Task: estimate the r2SCAN molecular dynamics result for the recoil ejection of F from the surface of initially adsorbate-free Al(110) slab with F added at an areal density of 6.7 nm⁻² (T = 0 K, cell area A = 0.90 nm², outward recoil ⊥ surface, outermost F bound to 1 surface Al) (remark: not checked against measurements).
Answer: outward kinetic energy left to the F once it has escaped (estimated after a recoil of 8.173 eV) 0.08 eV and outward kinetic energy left to the F once it has escaped (estimated after a recoil of 10.42 eV) 2.73 eV